| Formula | Space group | expt. | Theory | Result |
|---|---|---|---|---|
| Br7ITaY | P1 | - | SevenNet-l3i5+D3(BJ) (machine-learned potential) | shear modulus (VRH average) 5.43 GPa; polycrystalline Young's modulus (Hill) 14.11 GPa; Poisson's ratio (Voigt–Reuss–Hill average) 0.300 |
| LiNaO6Ta2 | R3 | - | SevenNet-l3i5 (machine-learned potential) | shear modulus (VRH average) 65.09 GPa; polycrystalline Young's modulus (Hill) 161.6 GPa; C11 194.2 GPa; C12 45.74 GPa; C13 63.35 GPa; C33 204.0 GPa |
| zincblende InP | F-43m | shear modulus 33 GPa, Young's modulus 92 GPa (zincblende, single crystal, 300 K, any direction within (111) plane, derived from measured elastic constants, ultrasound velocity) | DFT (PBE) | shear modulus (VRH average) 31.33 GPa; polycrystalline Young's modulus (Hill) 79.94 GPa; E − EWZ -5.71 meV per atom |
| AlAsGa2P2 | Imm2 | - | GFN1-xTB (tight binding) | shear modulus (VRH average) 35.24 GPa; polycrystalline Young's modulus (Hill) 89.47 GPa |